crystal, case, theory, remark, result
bilayer of GaSe-type In2SSe (S-In-In-Se from the bottom) sliding from AbbA BaaB to AbbA CbbC stacking, "stacking written from the bottom layer up, anion sites capitalized", r2SCAN+rVV10, not checked against measurements, energy barrier for layer sliding from AbbA CbbC stacking 17.01 meV per unit cell; peak interlayer shear stress (out of AbbA BaaB stacking) 301 MPa
bilayer of α-In2Se3-type In2Te3 (fourfold side up) on α-In2Se3-type In2Te3 (fourfold side down) sliding from AbBcA BcAaB to AbBcA CaBbC stacking, "stacking written from the bottom layer up, anion sites capitalized", r2SCAN+rVV10, "not checked against measurements; a layer's own planes slip at some shifts, so it may keep its form only by symmetry; a change to the β form may be easier than sliding", sliding barrier (out of AbBcA BcAaB stacking) 35.47 meV per unit cell; sliding barrier per area (out of AbBcA BcAaB stacking) 2.190 meV/Å²; sliding barrier (out of AbBcA CaBbC stacking) 19.19 meV per unit cell